| formula | space group | case | method | remark | result |
|---|---|---|---|---|---|
| an extra Co atom in amorphous Nb2O5 | - | charge +3, Fermi level at mid-gap, mean over cells' lowest sites | PBEsol on r2SCAN geometries | not checked against measurements; a learned potential made the glass; the glass settled further in some cells; this method may prefer other sites | solution energy (against bulk Co) -0.64 eV; solution energy (against a free Co atom) -6.46 eV |
| RhAl intermetallic | Pm-3m, no. 221 | cadmium-on-aluminum substitution, rich limits from the elemental reference phases or the onset of spontaneous vacancy formation, neglecting secondary compound phases | PBEsol on r2SCAN geometries | not checked against measurements | solution energy (Rh-rich, Cd from bulk Cd) -0.19 eV; solution energy (Al-rich, Cd from bulk Cd) 1.75 eV |
| tantalum nitride TaN | P-62m, no. 189 | phosphorus interstitial, lowest-energy site, kick-out configuration with P on the N site, P coordinated by 5 N and 5 Ta, host N displaced from lattice sites, P referenced to P2 gas | r²SCAN | not checked against measurements; the small cell strains the interstitial, raising its energy | solution energy (without zero-point energy) 3.85 eV; solution energy (with zero-point energy) 3.92 eV |
| added Co atom in a-LaAlO3 | - | defect charge +2, E_F at mid-gap, mean over cells (lowest-energy site in each) | PBEsol on r2SCAN geometries | not checked against measurements; a learned potential made the glass | solution energy (against bulk Co) 1.88 eV; solution energy (against a free Co atom) -3.94 eV |